Computed values

With Boltzmann equation in PET-MAD, on a structure that the potential relaxed and DFT didn't, we obtain for KInSnTe4 (Ama2) (temperature: 300) a relative coherence contribution to the lattice thermal conductivity at 300 K (BTE, machine-learned potential) of 9 %, a four-phonon scattering fraction for heat-carrying phonons at 300 K (BTE, MLIP) of 16 % and a MFP below which phonons contribute 50% of κ_lat at 300 K (ML potential, BTE) of 13.9 nm.
With DD-RSH-CAM with spin-orbit coupling, we obtain for SrBiO2Br (Cmcm) a theoretical band gap Eg of 5.09 eV.
Calculations on BaBiBS4 (C2/m) with r2SCAN meta-GGA yield a formation energy per atom of -1.11 eV/atom.
Experimentally, CdAs2 (I4122) has a formation enthalpy of -0.0607 eV/atom (298 K). With r2SCAN meta-GGA, we obtain for CdAs2 (I4122) a formation energy per atom of -0.15 eV/atom.